When InZn$_3$Ca$_2$ [Fmmm, No. 69] is calculated with DFT (r2SCAN), the bandwidth of hyperbolic dispersion is 0.00 eV and the mean imaginary dielectric constant ε₂ due to interband transitions at wavelengths of 800 to 2500 nm is 28.

We ran DFT (r2SCAN) on Rh$_3$Ca$_2$As [R$\bar{3}$m, No. 166] and found that its bandwidth of hyperbolic dispersion is 0.00 eV and its mean imaginary dielectric constant ε₂ due to interband transitions at wavelengths of 800 to 2500 nm is 39.

When TiNb2Si2 [P4/mbm] is calculated with DFT (r2SCAN), the bandwidth of hyperbolic dispersion is 0.00 eV and the mean imaginary dielectric constant ε₂ due to interband transitions at wavelengths of 800 to 2500 nm is 42.

We ran DFT (r2SCAN) on Tl$_5$Dy$_3$ [Cmcm, No. 63] and found that its bandwidth of hyperbolic dispersion is 0.00 eV and its mean imaginary dielectric constant ε₂ due to interband transitions at wavelengths of 800 to 2500 nm is 45.

When In$_4$Au$_3$Ca$_2$Si$_2$ [Cmmm, No. 65] is calculated with DFT (r2SCAN), the bandwidth of hyperbolic dispersion is 0.00 eV and the mean imaginary dielectric constant ε₂ due to interband transitions at wavelengths of 800 to 2500 nm is 29.

We ran DFT (r2SCAN) on CaCu2Si2 [P4/nmm] and found that its bandwidth of hyperbolic dispersion is 0.00 eV and its mean imaginary dielectric constant ε₂ due to interband transitions at wavelengths of 800 to 2500 nm is 22.

We ran DFT (r2SCAN) on AlCuHf [Imm2, No. 44] and found that its bandwidth of hyperbolic dispersion is 0.00 eV and its mean imaginary dielectric constant ε₂ due to interband transitions at wavelengths of 800 to 2500 nm is 28.

When ZnPd$_2$Y$_6$ [Immm, No. 71] is calculated with DFT (r2SCAN), the bandwidth of hyperbolic dispersion is 0.00 eV and the mean imaginary dielectric constant ε₂ due to interband transitions at wavelengths of 800 to 2500 nm is 39.